formula, symmetry, case, method, remark, result, experiment
W4Ge3Si5, Amm2, "Sn substituting for Ge (site 2 of 3), 1 in 6", optB88-vdW, doubtful: it includes the strain energy of another functional's geometry, substitution energy 1.3 eV, -
HfTi2CN2, I4mm, -, revTPSS, -, computed band gap 0.0 eV, -
cubic Au3Na, #225, -, DFT-r2SCAN, doubtful, electronic density of states near the Fermi level (within about 0.4 eV) 0.236 states/eV per atom, -
(100)-oriented orthorhombic AlCsBr4 surface, #62, film 12.6 angstroms in thickness, DFT-r2SCAN, -, computed E_g (direct) 5.087 eV, -
MnFeSe2, P-4m2, -, rev-vdW-DF2, -, electronic density of states near the Fermi level (within about 0.2 eV) 0.875 states/eV per atom; mean carrier speed at the Fermi energy 2.354 10⁵ m/s; degree of spin polarisation around E_F 6.69 %; max. atomic spin moment m_s 1.647 μB, -
(010)-oriented triclinic MgSi surface, #2, film 11.5 angstroms in thickness, DFT-r2SCAN, -, electron work function 3.2 eV, -
O3I, P-1, "sheet, 1 layer", SevenNet-l3i5 (machine-learned potential), doubtful: it includes the strain energy of another functional's geometry, formation energy from the elements -0.1 eV/atom, -
tetragonal WHfO4, #123, "neutral W monovacancy (VW), 24-site supercell", DFT-PBE, doubtful, electronic density of states near the Fermi level (within about 0.4 eV) 0.305 states/eV per atom, -
(010)-oriented orthorhombic NbTaAsP surface, #44, film 5.1 angstroms in thickness, optB88-vdW, -, electronic density of states near the Fermi level (within about 0.2 eV) 0.961 states/eV per atom, -
(100)-oriented monoclinic Ga2In3Sb5 surface, #5, film 20.1 angstroms in thickness, SevenNet-0+D3(BJ) (machine-learned potential), -, specific surface energy 0.6 J/m², -
anatase-type SnO2, I41/amd, "(100) surface, 4.0 Å film", SevenNet-0+D3(BJ) (machine-learned potential), -, specific surface energy 1.0 J/m², -
(10-11)-oriented rhombohedral Ba2N surface, #166, film 10.1 angstroms in thickness, rev-vdW-DF2, -, electron work function 2.3 eV, -
FeNi3, -, "(111) thin film, around 10 angstroms thick, outermost nickel swapped out for platinum", LDA (VWN), doubtful, degree of spin polarisation around E_F -48.96 %, -
PtNi2, P21/m, "(010) surface, 4.0 Å film", DFT-PBEsol, -, specific surface energy 2.9 J/m², -
(110)-oriented orthorhombic SrCO3 surface, #62, film 8.4 angstroms in thickness, PBEsol+D3(BJ), -, computed E_g (direct) 3.652 eV, -
cubic Nb3Ta, #225, -, revPBE, -, electronic density of states near the Fermi level (within about 0.4 eV) 1.384 states/eV per atom, -
monoclinic Cu7InO4, #12, "neutral native Cu interstitial (Cu_i), 24-atom supercell, referenced to the pure elements", DFT (LDA), doubtful: it includes the strain energy of another functional's geometry, defect formation enthalpy ΔH_f 1.0 eV, -
Y2InGa3N6, P31m, -, DFT-PBEsol, -, ρ_calc 5.732 g/cm^3; average nearest-neighbour interatomic distance 2.009 Å; a-axis lattice constant 5.946 Å; unit-cell parameter c 5.544 Å; mean In–neighbor distance (4 nearest neighbors) 2.113 Å; mean Y–neighbor distance (4 nearest neighbors) 2.200 Å, -
orthorhombic NiPdGeSi, #31, -, PW91, -, electronic density of states near the Fermi level (within about 0.2 eV) 0.275 states/eV per atom, -
(110)-oriented tetragonal TaP surface, #109, film 7.0 angstroms in thickness, DFT-PBE, -, electron work function 4.1 eV, -
alpha-cristobalite GeO2, P41212, -, DFT-r2SCAN, -, a-axis lattice constant 4.981 Å; unit-cell parameter c 7.101 Å; ρ_calc 3.944 g/cm^3; average nearest-neighbour interatomic distance 1.749 Å; shortest interatomic distance d_min 1.749 Å, "a = 4.99, c = 7.06 Å (α-cristobalite type); GeO2 (tetragonal, P42/mnm): density = 6.239 g/cm³ (298 K)"
monoclinic NbTa3Hf2C6, #10, "Ta-site Pb (PbTa) (site 1 of 2), 1 out of 6", DFT (LDA), -, electronic density of states near the Fermi level (within about 0.4 eV) 0.273 states/eV per atom, -
SnSi2O6, C2, "In substituting for Sn, 1 in 4", DFT-PBEsol, -, cell spin magnetic moment 0.999 μB; max. atomic spin moment m_s 0.125 μB, -
(11-20)-oriented trigonal ZnMgSSe surface, #156, film 6.1 angstroms in thickness, HSE06@PBE, -, computed E_g (direct) 3.644 eV, -
ScInN2, R-3m, "Hf substituting for Sc, 1 in 7", DFT-PBEsol, doubtful: it includes the strain energy of another functional's geometry, substitution energy 1.0 eV, -
rhombohedral WTiCP, #160, "P-site As (AsP), 1 out of 7", BLYP, -, electronic density of states near the Fermi level (within about 0.4 eV) 0.501 states/eV per atom, -
hexagonal Ta2Pt6Si, #174, -, DFT-PBEsol, -, volume 15 Å³/atom, -
monoclinic Ni4WHf, #12, -, DFT-PBEsol, -, a-axis lattice constant 8.402 Å; length of lattice vector b 3.122 Å; unit-cell parameter c 6.360 Å; ρ_calc 12.82 g/cm^3; average nearest-neighbour interatomic distance 2.506 Å; cell angle beta (conventional cell) 112.0 °, -
rhombohedral Au10SbAs, #155, -, DFT-PBEsol, -, ρ_calc 16.98 g/cm^3; average nearest-neighbour interatomic distance 2.876 Å; a-axis lattice constant 5.097 Å; unit-cell parameter c 28.25 Å; mean Sb–neighbor distance (12 nearest neighbors) 2.950 Å; mean As–neighbor distance (12 nearest neighbors) 2.903 Å, -
(110)-oriented orthorhombic SiCO4 surface, #20, film 13.5 angstroms in thickness, DFT-PBE, -, specific surface energy 0.0 J/m², -
Zn2SSe, P3m1, "neutral S vacancy (site 1 of 3), 36-atom cell", DFT-PBE, -, mean outward relaxation of the nearest neighbours around the defect -0.045 Å; maximum host-atom displacement 0.768 Å, -
A-type Lu2O3, P-3m1, "(0001) surface, 11.5 Å film", DFT-r2SCAN, -, ionization energy 7.0 eV, -